Simulation summary

formula & symmetry & functional & remark & result \\
\hline
ordered CdIn$_{1.2}$Al$_{0.8}$S$_4$(121) surface & I-4 & r²SCAN+rVV10 & may be polar & surface energy per unit area 0.72 J/m² \\
V$_4$IrSc$_3$O$_{16}$ & C2/m & r²SCAN+U & - & bulk modulus 96 GPa \\
ordered Mg$_{0.2}$Cd$_{0.2}$Zn$_{0.6}$Se & R3m & r²SCAN+rVV10 & - & formation energy from the elements -0.91 eV/atom \\
Al$_8$BiAg$_{15}$B$_8$Se$_{32}$ & P-4 & r²SCANh & - & calculated band-gap energy 1.13 eV \\